Calculated properties

| compound | symmetry | system | functional | result |
|---|---|---|---|---|
| monoclinic InGaO3 | C2/m | - | DFT-PBE | a-axis lattice constant 13.20 angstrom; unit-cell edge length b 3.265 angstrom; c-axis length 6.087 angstrom; calculated density 6.014 g/cm³; avg. NN distance r<sub>NN</sub> 1.923 angstrom; interaxial angle β in the conventional cell 101.8 degrees |
| trigonal Ge<sub>3</sub>SiSn<sub>2</sub> | P3m1, no. 156 | As at the Ge position (AsGe) (next to 1 Si and 3 Sn), 1 of 12 replaced | DFT-PBEsol | a-axis lattice constant 4.195 angstrom; c-axis length 10.31 angstrom; ⟨d<sub>NN</sub>⟩ (dopant site, 4-fold coordination) 2.607 angstrom; volume change per atom 0.578 % |
| HfTaNbC3 | P3m1 | - | DFT-PBE | a-axis lattice constant 3.208 angstrom; c-axis length 7.841 angstrom |
| LiFeAs | P4/nmm | In substituting for Li, 1 in 8 | DFT-PBEsol | a-axis lattice constant 3.802 angstrom; c-axis length 5.979 angstrom; ⟨d<sub>NN</sub>⟩ (dopant site, 9-fold coordination) 2.774 angstrom; volume change per atom 2.408 % |